First-principles data

LDA on r2SCAN+rVV10 geometries predicts that a free-standing (011) film of 8 cation layers cut from polar orthorhombic (Pca21) HfO2 (polar axis c, with 1 HF taken up on each face per 37 Å² cell) (remark: not checked against measurements; includes the effect of the field from its faces' net charge; it may have no barrier to the lower form; rough, as the bare film leaves this phase; only metastable) has an adsorption energy per HF relative to the bare film (negative if favorable) of -1.870 eV.
r2SCAN+rVV10 gives a slab model of the orthorhombic Pca21 ZrO2 (001) surface (free-standing, 12 cation layers) (polar along c, each face carrying 2 H2O per 27 Å² cell, with 1 H⁺ fewer on the positive face and 1 more on the negative face) (remark: not checked against measurements; rough, as the bare film leaves this phase) a reaction energy per cell of the bare film taking up H2O (negative when exothermic) of -7.431 eV.
r2SCAN+rVV10 gives a free-standing (112) slab of tetragonal (P42/nmc) Hf0.5Zr0.5O2 with 8 cation layers (Miller indices referred to a 3.6 × 3.6 × 5.2 Å cell, alternating Hf and Zr planes, 1 HF adsorbed per 37 Å² cell on each surface) (remark: not checked against measurements; it may have no barrier to the lower form; rough, as the bare film leaves this phase; only metastable) an adsorption energy per HF relative to the bare film (negative if favorable) of -2.512 eV.